compound & space group & case & method & remark & result \\
\hline
CaZn5 & P6/mmm & - & RPBE + Boltzmann transport & the same calculation in r2SCAN missed its lab check & phonon-limited resistivity at 673 K (along a) 42.9 μΩ cm; phonon-limited resistivity at 673 K (along c) 27.5 μΩ cm; phonon-limited resistivity at 673 K (averaged over directions) 36.2 μΩ cm \\
ZrSi2-type LuGe$_2$ & - & - & r2SCAN + spin-orbit coupling + Boltzmann transport & the same calculation in r2SCAN missed its lab check & phonon-limited resistivity at 673 K (along a) 52.0 μΩ cm; phonon-limited resistivity at 673 K (along b) 109 μΩ cm; phonon-limited resistivity at 673 K (along c) 38.9 μΩ cm; phonon-limited resistivity at 673 K (averaged over directions) 55.4 μΩ cm \\
Al$_5$Mo & R-3c & - & r2SCAN + Boltzmann transport & this method missed its lab check & phonon-limited resistivity at 673 K (along a) 47.5 μΩ cm; phonon-limited resistivity at 673 K (along c) 47.2 μΩ cm; phonon-limited resistivity at 673 K (averaged over directions) 47.4 μΩ cm \\
delta-Ni$_2$Al$_3$ & - & - & RPBE + Boltzmann transport & the same calculation in r2SCAN missed its lab check & phonon-limited resistivity at 673 K (along a) 12.8 μΩ cm; phonon-limited resistivity at 673 K (along c) 18.1 μΩ cm; phonon-limited resistivity at 673 K (averaged over directions) 14.2 μΩ cm \\
CrB-type CaSi & Cmcm & - & r2SCAN + Boltzmann transport & this method missed its lab check & phonon-limited resistivity at 673 K (along a) 95.1 μΩ cm; phonon-limited resistivity at 673 K (along b) 171 μΩ cm; phonon-limited resistivity at 673 K (along c) 58.7 μΩ cm; phonon-limited resistivity at 673 K (averaged over directions) 89.9 μΩ cm \\
Ta$_2$AlC MAX phase & P6$_3$/mmc & - & RPBE + Boltzmann transport & the same calculation in r2SCAN missed its lab check & phonon-limited resistivity at 673 K (along a) 27.7 μΩ cm; phonon-limited resistivity at 673 K (along c) 136 μΩ cm; phonon-limited resistivity at 673 K (averaged over directions) 37.7 μΩ cm \\
YCo$_2$B$_2$ & I4/mmm & - & r2SCAN + spin-orbit coupling + Boltzmann transport & the same calculation in r2SCAN missed its lab check & phonon-limited resistivity at 673 K (along a) 39.5 μΩ cm; phonon-limited resistivity at 673 K (along c) 26.6 μΩ cm; phonon-limited resistivity at 673 K (averaged over directions) 34.0 μΩ cm \\
TiAl3-type TaPd$_3$ & - & - & r2SCAN + spin-orbit coupling + Boltzmann transport & the same calculation in r2SCAN missed its lab check & phonon-limited resistivity at 673 K (along a) 22.0 μΩ cm; phonon-limited resistivity at 673 K (along c) 31.8 μΩ cm; phonon-limited resistivity at 673 K (averaged over directions) 24.5 μΩ cm \\
D022 Al$_3$Hf & - & D022 structure & RPBE + Boltzmann transport & the same calculation in r2SCAN missed its lab check & phonon-limited resistivity at 673 K (along a) 25.4 μΩ cm; phonon-limited resistivity at 673 K (along c) 27.5 μΩ cm; phonon-limited resistivity at 673 K (averaged over directions) 26.1 μΩ cm \\
hexagonal Laves phase ScRu$_2$ & - & - & PBEsol + Boltzmann transport & the same calculation in r2SCAN missed its lab check; the mean free path is too short for Boltzmann transport to be reliable & phonon-limited resistivity at 673 K (along a) 159 μΩ cm; phonon-limited resistivity at 673 K (along c) 94.7 μΩ cm; phonon-limited resistivity at 673 K (averaged over directions) 130 μΩ cm \\
LuOs2 & P63/mmc & - & r2SCAN + Boltzmann transport & this method missed its lab check; the mean free path is too short for Boltzmann transport to be reliable & phonon-limited resistivity at 673 K (along a) 234 μΩ cm; phonon-limited resistivity at 673 K (along c) 105 μΩ cm; phonon-limited resistivity at 673 K (averaged over directions) 166 μΩ cm \\
HfCo$_2$Si$_2$ & I4/mmm & - & r2SCAN + Boltzmann transport & this method missed its lab check & phonon-limited resistivity at 673 K (along a) 45.1 μΩ cm; phonon-limited resistivity at 673 K (along c) 18.4 μΩ cm; phonon-limited resistivity at 673 K (averaged over directions) 30.4 μΩ cm \\
LuSi & Cmcm & - & PBEsol + Boltzmann transport & the same calculation in r2SCAN missed its lab check & phonon-limited resistivity at 673 K (along a) 120 μΩ cm; phonon-limited resistivity at 673 K (along b) 73.2 μΩ cm; phonon-limited resistivity at 673 K (along c) 22.3 μΩ cm; phonon-limited resistivity at 673 K (averaged over directions) 44.9 μΩ cm \\
Ru$_2$B$_3$ & P6$_3$/mmc & - & r2SCAN + spin-orbit coupling + Boltzmann transport & the same calculation in r2SCAN missed its lab check & phonon-limited resistivity at 673 K (along a) 12.0 μΩ cm; phonon-limited resistivity at 673 K (along c) 24.8 μΩ cm; phonon-limited resistivity at 673 K (averaged over directions) 14.5 μΩ cm \\
LiIr & P-6m2 & - & r2SCAN + spin-orbit coupling + Boltzmann transport & the same calculation in r2SCAN missed its lab check & phonon-limited resistivity at 673 K (along a) 21.2 μΩ cm; phonon-limited resistivity at 673 K (along c) 2390 μΩ cm; phonon-limited resistivity at 673 K (averaged over directions) 31.7 μΩ cm \\
B33 ZrAl & - & - & PBEsol + Boltzmann transport & the same calculation in r2SCAN missed its lab check & phonon-limited resistivity at 673 K (along a) 44.8 μΩ cm; phonon-limited resistivity at 673 K (along b) 132 μΩ cm; phonon-limited resistivity at 673 K (along c) 110 μΩ cm; phonon-limited resistivity at 673 K (averaged over directions) 76.9 μΩ cm \\
LuCd2 & P6/mmm & - & RPBE + Boltzmann transport & the same calculation in r2SCAN missed its lab check; the phonons aren't converged; the lattice has imaginary phonons at 295 K in one or more functionals & phonon-limited resistivity at 673 K (along a) 41.7 μΩ cm; phonon-limited resistivity at 673 K (along c) 32.8 μΩ cm; phonon-limited resistivity at 673 K (averaged over directions) 38.2 μΩ cm \\
LuNi$_4$B & P6/mmm & - & r2SCAN + spin-orbit coupling + Boltzmann transport & the same calculation in r2SCAN missed its lab check & phonon-limited resistivity at 673 K (along a) 66.5 μΩ cm; phonon-limited resistivity at 673 K (along c) 25.8 μΩ cm; phonon-limited resistivity at 673 K (averaged over directions) 43.6 μΩ cm \\
hexagonal MgB$_2$ & - & - & r2SCAN + Boltzmann transport & this method missed its lab check & phonon-limited resistivity at 673 K (along a) 24.3 μΩ cm; phonon-limited resistivity at 673 K (along c) 22.5 μΩ cm; phonon-limited resistivity at 673 K (averaged over directions) 23.7 μΩ cm \\
SrNi$_2$Ge & P6$_3$/mmc & - & PBEsol + Boltzmann transport & the same calculation in r2SCAN missed its lab check & phonon-limited resistivity at 673 K (along a) 18.6 μΩ cm; phonon-limited resistivity at 673 K (along c) 235 μΩ cm; phonon-limited resistivity at 673 K (averaged over directions) 26.9 μΩ cm \\
Cu$_2$As & P4/nmm & - & RPBE + Boltzmann transport & the same calculation in r2SCAN missed its lab check & phonon-limited resistivity at 673 K (along a) 37.3 μΩ cm; phonon-limited resistivity at 673 K (along c) 47.0 μΩ cm; phonon-limited resistivity at 673 K (averaged over directions) 40.0 μΩ cm \\
NiAs-type NiBi & - & - & PBEsol + Boltzmann transport & the same calculation in r2SCAN missed its lab check & phonon-limited resistivity at 673 K (along a) 19.6 μΩ cm; phonon-limited resistivity at 673 K (along c) 28.2 μΩ cm; phonon-limited resistivity at 673 K (averaged over directions) 21.9 μΩ cm \\
hexagonal VSi$_2$ & - & - & r2SCAN + Boltzmann transport & this method missed its lab check & phonon-limited resistivity at 673 K (along a) 151 μΩ cm; phonon-limited resistivity at 673 K (along c) 72.0 μΩ cm; phonon-limited resistivity at 673 K (averaged over directions) 111 μΩ cm \\
MoPt$_2$ & Immm & - & PBEsol + Boltzmann transport & the same calculation in r2SCAN missed its lab check; the lattice has imaginary phonons at 295 K in one or more functionals & phonon-limited resistivity at 673 K (along a) 20.3 μΩ cm; phonon-limited resistivity at 673 K (along b) 38.8 μΩ cm; phonon-limited resistivity at 673 K (along c) 57.5 μΩ cm; phonon-limited resistivity at 673 K (averaged over directions) 32.5 μΩ cm \\